Simulation summary

compound; space group; system; theory; result
Cd5Hg2SeTe6; Imm2; P substituting for Te (site 1 of 3), 1 in 12; DFT-r2SCAN; "lattice constant a 4.544 Å; lattice constant b 32.06 Å; lattice constant c 6.431 Å; mean distance from the doped site to its 4 nearest neighbours 2.508 Å; change in volume per atom -2.556 %"
Zn3Al2SnO8; No. 8; Pb_{Al} (site 2 of 2), 1 in every 4 substituted; DFT-r2SCAN; "lattice constant a 17.32 Å; lattice constant b 3.250 Å; lattice constant c 5.709 Å; mean distance from the doped site to its 5 nearest neighbours 2.191 Å; change in volume per atom 6.778 %"